Calculated properties

formula & symmetry & case & functional & remark & highest zone-center phonon [cm-1] \\
\hline
ScAl$_{3}$N$_{4}$ & P3m1, #156 & under biaxial strain of +0.5% in the (0001) plane & DFT (PBEsol) & without LO-TO splitting & 790 \\